First-principles data

According to ωB97M-V//r2SCAN+rVV10, the reaction Ca* + 2 F* + 2 CH4(g) → Ca vacancy + Ca(CH3)2(g) + 2 HF(g) at a top Ca atom (originally bonded to 7 F) on CaF$_{2}$(111) (1.52 nm² surface cell) (remark: r2SCAN+rVV10 missed its lab check on which materials etch) has an overall reaction energy, normalized per atom removed of 12.06 eV.
According to r2SCAN + T-matrix and Boltzmann transport, an Al interstitial in wurtzite GaN (P6$_{3}$mc) (direction-averaged, defect charge +3, carrier-phonon scattering not included) (remark: this method missed its lab check on dopants that give free carriers; the defect's scattering is probably a little low; rough, as it's largely extrapolated to long waves) has a phonon heat conductivity for 1 × 10²¹ defects per cubic centimeter at room temperature of 27.0 W m⁻¹ K⁻¹.
At the r2SCAN level, cubic In$_{2}$O$_{3}$ (Ia-3) doped with 1.9×10²¹ cm⁻³ H (4.17% of the O sites) (periodic dopants in charge state q = 0, undoped lattice parameters from r2SCAN, w/o SOC) (remark: the same calculation in HSE06 missed its lab check) shows a calculated shift in band-gap energy when the undoped host is given as many electrons, balanced by a uniform positive background charge of -0.041 eV, an upward shift of the absorption onset energy (pristine host, same electron density, uniform neutralising background) of 1.685 eV, an optical effective mass of the undoped host with the same number of electrons added in a jellium background of 0.462 m_0 and a bare plasma energy of the jellium-doped host at the same electron density of 2.39 eV.
At the HSE06 ΔSCF level, a Si atom (bonded to 2 Si at 2.33 to 2.35 Å and 2 Ge at 2.36 to 2.37 Å; 2.7 Å into the Si0.75Ge0.25 from the interface) in a stack of SiO$_{2}$ on the (110) surface of Si$_{0.75}$Ge$_{0.25}$ constrained in plane to the silicon lattice (remark: atoms' shifts narrowly missed their lab check; one small model of the interface; the frozen core made Si's shifts 12% too large in test molecules) shows a ΔE$_{B}$(Si 2p) referenced to the average line position inside the Si$_{0.75}$Ge$_{0.25}$ of -0.08 eV.